[RPBE//rev-vdW-DF2] acetylacetonate adsorbed on Rh(111), 1.57 nm² cell, acac: acetylacetonate (remark: not checked against measurements): mean formation energy per adsorbate (0.6 per nm², against CH4(g), H2O(g) and H2(g)) = 6.69 eV, mean formation energy per adsorbate (1.3 per nm², against CH4(g), H2O(g) and H2(g)) = 6.73 eV, mean formation energy per adsorbate (1.9 per nm², against CH4(g), H2O(g) and H2(g)) = 6.79 eV, mean formation energy per adsorbate (2.5 per nm², against CH4(g), H2O(g) and H2(g)) = 7.05 eV, mean formation energy per adsorbate (3.2 per nm², against CH4(g), H2O(g) and H2(g)) = 7.19 eV, mean formation energy per adsorbate (4.5 per nm², against CH4(g), H2O(g) and H2(g)) = 7.80 eV
[r2SCAN+rVV10//rev-vdW-DF2] CH3O/Pt(111), periodic surface cell of 1.29 square nanometres: mean formation energy per adsorbate (9.3 per nm², against CH4(g), H2O(g) and H2(g)) = 1.77 eV, mean formation energy per adsorbate (10.1 per nm², against CH4(g), H2O(g) and H2(g)) = 1.89 eV, mean formation energy per adsorbate (10.9 per nm², against CH4(g), H2O(g) and H2(g)) = 2.05 eV
[RPBE//rev-vdW-DF2] an adlayer of Cp on Co(0001), 0.85 nm² cell (remark: not checked against measurements; a forced packing, past saturation): mean formation energy per adsorbate (4.7 per nm², against CH4(g) and H2(g)) = 7.60 eV
[r2SCAN+rVV10//rev-vdW-DF2] adlayer of IrCp on Ir(211), periodic surface cell of 1.09 square nanometres (remark: not checked against measurements; a forced packing, past saturation): mean formation energy per adsorbate (5.5 per nm², against Ir(s), CH4(g) and H2(g)) = 6.66 eV
[r2SCAN+rVV10//rev-vdW-DF2] an adlayer of atomic F on Al/Rh-terminated RhAl(110), 1.01 nm² cell (remark: not checked against measurements; the surface itself rearranges): mean formation energy per adsorbate (9.9 per nm², against F2(g)) = -3.75 eV
[RPBE//rev-vdW-DF2] atomic F adlayer on Si-terminated CoSi2(111), periodic surface cell of 1.12 square nanometres (remark: not checked against measurements): mean formation energy per adsorbate (0.9 per nm², against F2(g)) = -3.55 eV
[r2SCAN+rVV10//rev-vdW-DF2] overlayer of SiF species on the ZrSi2(021) slab terminated by Si atoms (bulk axes c < a < b), periodic surface cell of 0.92 square nanometres (remark: not checked against measurements; the surface itself rearranges): mean formation energy per adsorbate (12.0 per nm², against HF(g), SiH4(g) and H2(g)) = -1.21 eV
[r2SCAN+rVV10//rev-vdW-DF2] an adlayer of BH on Cu(111), 0.9 nm² cell: mean formation energy per adsorbate (1.1 per nm², against BH3(g) and H2(g)) = -0.39 eV, mean formation energy per adsorbate (6.7 per nm², against BH3(g) and H2(g)) = -1.17 eV, mean formation energy per adsorbate (11.1 per nm², against BH3(g) and H2(g)) = -1.16 eV, mean formation energy per adsorbate (15.5 per nm², against BH3(g) and H2(g)) = -1.08 eV, mean formation energy per adsorbate (18.9 per nm², against BH3(g) and H2(g)) = -1.03 eV